Calculated properties

Task: estimate the PBE0-D3(BJ)//ωB97X-D3(BJ) result for dissociative electron attachment to gas-phase TaHF4 yielding F⁻ and TaHF3 (remark: not checked against measurements).
Answer: thermochemical reaction threshold ΔE(0 K) 2.72 eV

Task: estimate the DD-r²SCAN result for the In_Zr defect in m-zirconia (net spin moment: 2 μB for charge +1, 1 μB for charge 0) (remark: the same atoms are lower as another defect; such values missed their lab check).
Answer: energy of the effective phonon mode at charge +1, 1D configuration coordinate for the +1/0 transition 33 meV, energy released on relaxing charge state 0 from the equilibrium geometry of charge state +1 to its own 1.24 eV, Huang-Rhys parameter for charge state 0, from the relaxed geometry of charge state +1 31, energy of the effective phonon mode at charge 0, 1D configuration coordinate for the +1/0 transition 35 meV and PL band width W(0 K) for electron capture by the +1 state 0.54 eV

Task: estimate the r²SCAN+rVV10 result for the reaction Si-O + H2O → Si-OH + H-O of one molecule with one Si-O bond in borosilicate glass with four B to 15 Si (modelled as Si30B8O72) (at one 1.63 Å bond picked as typical, with the attacked Si bonded to 4 O, and the leaving O to 2 Si at an angle of 140° to the bond, in the product) (remark: the glass is a bond-switching model).
Answer: distance between the attacked Si and the leaving O 3.77 angstrom, d(Si–O) between the attacked atom and the O from the molecule 1.61 angstrom, separation of the migrating hydrogen from the molecule-derived oxygen 3.16 angstrom and separation between the departing oxygen and the hydrogen being transferred 0.97 angstrom

Task: estimate the B2GP-PLYP-D3(BJ)//ωB97X-D3(BJ) result for the removal of SiH3 from gaseous Sn(SiH3)4 to leave Sn(SiH3)3 (remark: not checked against measurements).
Answer: BDE at 0 K 2.75 eV